First-principles data

[r2SCAN+rVV10] polar orthorhombic Hf0.5Zr0.5O2 (space group Pca2_1) with 6.25% of the cations replaced by Mg and 12.5% by Nb, cell and ions relaxed to zero stress, single Hf13Zr13Nb4Mg2O64 SQS cell: mean Bader charge of Nb = 2.87 e, mean Bader charge of Hf = 2.73 e, mean Bader charge of Zr = 2.69 e, mean Bader charge of Mg = 1.78 e, mean Bader charge of O = -1.34 e
[r2SCAN+rVV10] P21/c ZrO2 with 3.12% of the cations replaced by Sr and 6.25% by Nb, cell and ions relaxed to zero stress, single Zr29Nb2SrO64 SQS cell: mean Bader charge of Nb = 2.88 e, mean Bader charge of Zr = 2.68 e, mean Bader charge of Sr = 1.58 e, mean Bader charge of O = -1.33 e